Crystal	Symmetry	Case	Theory	Remark	Result
VNb$_{2}$TaN$_{4}$	P$\bar{6}$m2	-	PBEsol+DMFT	-	largest paramagnetic-state d-shell local moment at long times 0.059 μB; highest instantaneous on-site magnetic moment of the d electrons 1.682 μB; effective mass enhancement 1.127
FeHf$_{4}$P	P4/mcc	-	PBEsol+DMFT	-	largest paramagnetic-state d-shell local moment at long times 0.238 μB; highest instantaneous on-site magnetic moment of the d electrons 1.724 μB
Au$_{2}$Ni$_{3}$CoMn$_{2}$N	Fmm2	-	PBEsol+DMFT	-	largest paramagnetic-state d-shell local moment at long times 3.485 μB; highest instantaneous on-site magnetic moment of the d electrons 3.662 μB
CuIrTi$_{4}$	-	(110) thin film, about 8 Å thick	PBEsol+DMFT	-	largest paramagnetic-state d-shell local moment at long times 0.513 μB; highest instantaneous on-site magnetic moment of the d electrons 1.754 μB; effective mass enhancement 1.254
VNbRb$_{2}$O$_{2}$I$_{8}$	P$\bar{1}$	-	PBEsol+DMFT	-	largest paramagnetic-state d-shell local moment at long times 1.327 μB; highest instantaneous on-site magnetic moment of the d electrons 2.002 μB; effective mass enhancement 2.357
TiYF$_{6}$	Fm$\bar{3}$m	-	PBEsol+DMFT	-	largest paramagnetic-state d-shell local moment at long times 0.975 μB; highest instantaneous on-site magnetic moment of the d electrons 1.207 μB
NbCa$_{6}$O$_{8}$	I4/mmm	neutral O monovacancy (VO) (6-fold site), 30-atom cell	PBEsol+DMFT	-	largest paramagnetic-state d-shell local moment at long times 0.869 μB; highest instantaneous on-site magnetic moment of the d electrons 1.478 μB
SnGe$_{3}$RuP$_{4}$	P1	-	PBEsol+DMFT	-	largest paramagnetic-state d-shell local moment at long times 0.000 μB; highest instantaneous on-site magnetic moment of the d electrons 1.358 μB
FeNb$_{2}$B$_{2}$	P4/mbm	neutral B monovacancy (VB), 30-atom cell	PBEsol+DMFT	-	largest paramagnetic-state d-shell local moment at long times 1.588 μB; highest instantaneous on-site magnetic moment of the d electrons 2.180 μB
VRh	P4/mmm	(101) surface, 4.3 Å film	PBEsol+DMFT	-	largest paramagnetic-state d-shell local moment at long times 0.770 μB; highest instantaneous on-site magnetic moment of the d electrons 2.062 μB; effective mass enhancement 1.572
AlCoMn$_{2}$	F$\bar{4}$3m	-	PBEsol+DMFT	-	largest paramagnetic-state d-shell local moment at long times 3.174 μB; highest instantaneous on-site magnetic moment of the d electrons 3.426 μB
TiHf$_{3}$C$_{4}$	Cmce	-	PBEsol+DMFT	-	largest paramagnetic-state d-shell local moment at long times 0.000 μB; highest instantaneous on-site magnetic moment of the d electrons 1.458 μB; effective mass enhancement 1.021
Ni8Cu3	C2/m	-	PBEsol+DMFT	-	largest paramagnetic-state d-shell local moment at long times 0.305 μB; highest instantaneous on-site magnetic moment of the d electrons 1.029 μB; effective mass enhancement 2.204
WCrTa$_{2}$N$_{2}$	P4mm	-	PBEsol+DMFT	-	largest paramagnetic-state d-shell local moment at long times 0.074 μB; highest instantaneous on-site magnetic moment of the d electrons 1.773 μB; effective mass enhancement 1.076
NbHf$_{4}$N$_{5}$	I4/m	neutral Hf monovacancy (VHf), 30-atom cell	PBEsol+DMFT	-	largest paramagnetic-state d-shell local moment at long times 0.295 μB; highest instantaneous on-site magnetic moment of the d electrons 1.616 μB
RuN$_{2}$ (ruthenium dinitride)	Pnnm	C on the N site (CN), 25% C	PBEsol+DMFT	-	largest paramagnetic-state d-shell local moment at long times 0.069 μB; highest instantaneous on-site magnetic moment of the d electrons 1.512 μB
ZnV$_{2}$N	P6$_{3}$/mmc	neutral vanadium monovacancy (v$_{\mathrm{V}}$), 32-atom cell	PBEsol+DMFT	-	largest paramagnetic-state d-shell local moment at long times 0.408 μB; highest instantaneous on-site magnetic moment of the d electrons 1.893 μB
Nb$_{2}$Ti$_{3}$C$_{4}$	C2/m	B on the C site (BC) (next to 1 Nb and 5 Ti), 1 in 12	PBEsol+DMFT	-	largest paramagnetic-state d-shell local moment at long times 0.074 μB; highest instantaneous on-site magnetic moment of the d electrons 1.675 μB
MnRu2As	Fm-3m	neutral H interstitial, 32-atom cell	PBEsol+DMFT	-	largest paramagnetic-state d-shell local moment at long times 3.636 μB; highest instantaneous on-site magnetic moment of the d electrons 3.781 μB
W$_{2}$TaTi	F$\bar{4}$3m	-	PBEsol+DMFT	-	largest paramagnetic-state d-shell local moment at long times 0.181 μB; highest instantaneous on-site magnetic moment of the d electrons 1.608 μB; effective mass enhancement 1.064
Co$_{9}$Nb$_{2}$Ta	-	(0001) thin film, about 12 Å thick (on the ordered crystal's own axes), with Al for the outermost Co	PBEsol+DMFT	-	largest paramagnetic-state d-shell local moment at long times 0.252 μB; highest instantaneous on-site magnetic moment of the d electrons 1.734 μB; effective mass enhancement 1.388
Cu$_{4}$FeS$_{4}$	I$\bar{4}$2m	-	PBEsol+DMFT	-	largest paramagnetic-state d-shell local moment at long times 2.734 μB; highest instantaneous on-site magnetic moment of the d electrons 2.954 μB
delta-AuSn	P63/mmc	Ni substituting for Au, 1 in 16	PBEsol+DMFT	-	largest paramagnetic-state d-shell local moment at long times 0.043 μB; highest instantaneous on-site magnetic moment of the d electrons 0.949 μB
Cu$_{3}$CdCa$_{4}$O$_{8}$	I4/mmm	-	PBEsol+DMFT	-	largest paramagnetic-state d-shell local moment at long times 0.351 μB; highest instantaneous on-site magnetic moment of the d electrons 0.895 μB; effective mass enhancement 2.734
Al$_{2}$Cr$_{2}$V$_{3}$	R$\bar{3}$m	(10$\bar{1}$1) slab, 14.3 Å film	PBEsol+DMFT	-	largest paramagnetic-state d-shell local moment at long times 4.066 μB; highest instantaneous on-site magnetic moment of the d electrons 4.206 μB
MnAlSi	P4/nmm	(001) surface, 5.7 Å film	PBEsol+DMFT	-	largest paramagnetic-state d-shell local moment at long times 1.671 μB; highest instantaneous on-site magnetic moment of the d electrons 2.422 μB
MgWRh2	P4/mmm	-	PBEsol+DMFT	-	largest paramagnetic-state d-shell local moment at long times 0.046 μB; highest instantaneous on-site magnetic moment of the d electrons 1.172 μB; effective mass enhancement 1.062
CaMn2NAs	Cmcm	neutral Mn-on-Ca antisite, 30-atom cell	PBEsol+DMFT	-	largest paramagnetic-state d-shell local moment at long times 4.747 μB; highest instantaneous on-site magnetic moment of the d electrons 4.775 μB
Ru$_{2}$Ba$_{3}$KO$_{9}$	P$\bar{3}$m1	P on the O site (PO) (5-fold site), 1 in 18	PBEsol+DMFT	not the ground state	largest paramagnetic-state d-shell local moment at long times 1.964 μB; highest instantaneous on-site magnetic moment of the d electrons 2.401 μB
Fe3Si	Fm-3m	-	PBEsol+DMFT	-	largest paramagnetic-state d-shell local moment at long times 2.304 μB; highest instantaneous on-site magnetic moment of the d electrons 2.580 μB
NiMoAs	P$\bar{6}$2m	-	PBEsol+DMFT	-	largest paramagnetic-state d-shell local moment at long times 0.187 μB; highest instantaneous on-site magnetic moment of the d electrons 1.794 μB
AuMnLa$_{2}$N	P4/mmm	Co on the Mn site (CoMn), 16.7% Co	PBEsol+DMFT	-	largest paramagnetic-state d-shell local moment at long times 3.550 μB; highest instantaneous on-site magnetic moment of the d electrons 3.721 μB